[DFT (LDA)] Te2Se (R3m), sheet, 4 layers: cleavage energy = 0.36 J m-2
[DFT (LDA)] Ge2STe (No. 26), ultrathin sheet, 4-layer (remark: doubtful): EA = 3.82 eV
[hybrid DFT (HSE06)] Sr3Hf2O7 (No. 68), S_O defect (site 2 of 3), on 1 of 14 sublattice sites: theoretical widest band gap in the vicinity of the Fermi level = 5.296 eV, theoretical E_gap (HOMO-LUMO) = 5.296 eV
[rVV10] Bi2Sb4Se4Te5 (No. 1), Pb_Sb defect (site 3 of 4), on 1 of 8 sublattice sites: theoretical E_gap (HOMO-LUMO) = 0.000 eV